First-principles data

- C40 TaSi2 (P6222), (0001) surface: r2SCAN meta-GGA (remark: on (0001), with the saddle 0.46 eV below the gas) barrier to splitting gaseous H2 in r2SCAN 0.00 eV
- Nd₃Ag₄Si₄ (Immm, orthorhombic), (121) surface plane: r2SCAN meta-GGA (remark: on (121), nearest to Nd and Si) barrier to splitting gaseous H2 in r2SCAN 0.13 eV, barrier to splitting adsorbed H2 in r2SCAN 0.31 eV, transition-state energy for splitting H2 in r2SCAN 0.13 eV
- Pd₂CuAg₇ (Pm, monoclinic), (211̄) surface plane: r2SCAN meta-GGA (remark: on the first side of (21−1), nearest to Pd) barrier to splitting gaseous H2 in r2SCAN 0.05 eV, barrier to splitting adsorbed H2 in r2SCAN 0.27 eV, transition-state energy for splitting H2 in r2SCAN 0.05 eV
- RhGeAs (Pmn2₁, orthorhombic), (110) surface plane: r2SCAN meta-GGA barrier to splitting gaseous H2 in r2SCAN 0.00 eV, barrier to splitting adsorbed H2 in r2SCAN 0.09 eV, transition-state energy for splitting H2 in r2SCAN -0.24 eV, adsorption energy of whole H2 in r2SCAN -0.34 eV, energy of H2's fragments side by side in r2SCAN -0.29 eV
- EuRh₂As₂ (I4/mmm, tetragonal), (001) surface plane: r2SCAN meta-GGA barrier to splitting gaseous H2 in r2SCAN 0.72 eV, energy of H2's fragments side by side in r2SCAN -0.39 eV, transition-state energy for splitting H2 in r2SCAN 0.72 eV
- Sm₃Cu₄Ge₄ (Immm, orthorhombic), (011) surface plane: r2SCAN meta-GGA (remark: on (011), nearest to Ge and Sm) barrier to splitting gaseous H2 in r2SCAN 0.21 eV, barrier to splitting adsorbed H2 in r2SCAN 0.42 eV, transition-state energy for splitting H2 in r2SCAN 0.21 eV, energy of H2's fragments side by side in r2SCAN 0.06 eV